First-principles data

Pb2SeTe (Pmn21), (100) surface, 6.8 Å film / DFT (r2SCAN) / electron affinity: 4.0 eV
hafnium gold nitride HfAuN, film, in (010) orientation,, about 10 Å thick, orientation given in the ordered crystal's axes, with silver in place of the outermost gold / TM / vacuum work function: 3.6 eV